{"formula": "vacuum-separated Hf0.5Zr0.5O2 (111) slab containing 6 cation layers and constructed from the monoclinic structure (space group P21/c)", "case": "Hf and Zr in alternate planes, bare, doped with 1 Si for Hf per 49 Å² cell, dopants in the second cation layer", "xc": "r²SCAN on r²SCAN+rVV10 geometries", "remark": "not checked against measurements", "E_sol (α-cristobalite in, m-HfO2 out) [eV per Si]": 1.640, "doping-induced change in the vacuum level difference (dopant-side surface minus opposite surface) [eV]": -0.01}
{"formula": "N_Si near the SiO2/Si(001) interface", "case": "8.9 Å into the Si from interface 1, at a site bonded to 4 Si", "xc": "HSE06 hybrid DFT", "remark": "one site in one model; this method missed its lab check", "(0/-1) charge transition level above the VBM of amorphous SiO2 [eV]": 4.54, "energy from the 0/-1 transition level up to the amorphous SiO2 CBM [eV]": 2.93}